Within DFT (PBEsol), the neutral Au self-interstitial (Au_i) in Y2Au2Sn (space group P42/mnm) (40-atom host supercell, chemical potentials taken from the elemental phases) is found to have an E_f of 0.31 eV.

Pb substituting for In (site 2 of 3) in Ni6AuIn4Bi (space group P-6m2) (1 in 12) was studied in r2SCAN meta-GGA, where its lattice parameter a equals 5.223 Å, its lattice parameter c equals 8.727 Å, its average distance from the dopant site to its 6 nearest neighbors equals 2.641 Å and its volumetric strain based on volume per atom equals 0.497 %.

Within r2SCAN meta-GGA, the (101) surface of Ti4CuGa5 (space group P4/m) (13.1 Å film) is found to have a surface energy σ of 2.15 J/m².

Within r2SCAN meta-GGA, Fe2Pd2NiPt5 (space group P1) is found to have a cell volume per atom of 14.3 Å^3/atom.

The (100) facet of ordered In0.4Ga0.4Al0.2As (space group I-4m2) (thickness t = 4.1 Å) was studied in HSE06 hybrid DFT, where its ionization potential (IP) equals 5.58 eV.

Within r2SCAN meta-GGA, Ga6Sn (space group P4/nbm) is found to have a formation energy of 0.12 eV/atom.

HfTa3SiGe (space group C2) was studied in r2SCAN meta-GGA, where its DOS within ~0.4 eV of EF equals 0.522 states/eV per atom and its enthalpy of mixing ΔH_mix from the Fmm2 end members HfTa3Si2 and HfTa3Ge2 equals 5.867 meV per atom.

The (11-20) facet of HCoOCl (space group P63mc) (thickness t = 6.6 Å) was studied in HISS, where its electron affinity (EA) equals 3.21 eV.

A sheet of CoC4N2H4Cl2 (space group Cmmm) (1 layer) was studied in HSE06 hybrid DFT, where its ionization potential (IP) equals 6.42 eV.

Within HSE06 hybrid DFT, B substituting for Sn (B_Sn) (site 2 of 3) in ordered Sn0.3Ge0.4Si0.3 (space group Imm2) (substituted fraction x = 1/9) is found to have a calculated largest spacing between adjacent energy levels near the Fermi level of 0.576 eV and a calculated ε(lowest unoccupied) − ε(highest occupied) of 0.000 eV.

Within DFT (PBEsol), the (010) facet of ordered In0.4Al0.6P0.6As0.4 (space group Cm) (thickness t = 8.1 Å) is found to have an electron affinity (EA) of 4.23 eV.

Within r2SCAN+SOC, the (010) facet of TiIr (space group Cmcm) (thickness t = 4.1 Å) is found to have a WF of 4.39 eV.

Within DFT (PBEsol), FeNi2InC (space group P4/mmm) (remark: not the ground state) is found to have a DOS within ~0.4 eV of EF of 0.603 states/eV per atom, a spin polarization around the Fermi energy of 4.86 % and a largest on-site spin moment of 0.970 μB.

Within rSCAN, TiVO4 (space group Pmc21) (remark: doubtful: the gap is so narrow that the bands may be crossed or inverted) is found to have a calculated energy band gap of 0.06 eV.

P substituting for N (P_N) (site 3 of 5) in Ga5AlN5As (space group Cm) (substituted fraction x = 1/15) was studied in HSE06 hybrid DFT, where its DOS within ~0.4 eV of EF equals 0.027 states/eV per atom.

Within optB86b-vdW, Bi substituting for Ge in L12 Ni3Ge (space group Pm-3m) (1 in 8) (remark: doubtful: it includes the strain energy of another functional's geometry) is found to have a substitution energy E_sub of 1.98 eV.